Computed values

* Cs2Pb2Br5Cl (I4/mmm): MACE-MPA-0+D3(BJ) (machine-learned potential) (remark: doubtful: the cell and its end members may not have kept one structure) alloy formation enthalpy from the Pm$\bar{3}$m parent compounds CsPbBr$_{3}$ and CsPbCl$_{3}$ 0.572 meV per atom
* CsPbBr$_{2}$Cl (P4/mmm, No. 123): HSE03 (remark: doubtful: it includes the strain energy of another functional's geometry) alloy formation enthalpy from the Pm$\bar{3}$m parent compounds CsPbBr$_{3}$ and CsPbCl$_{3}$ 1.526 meV per atom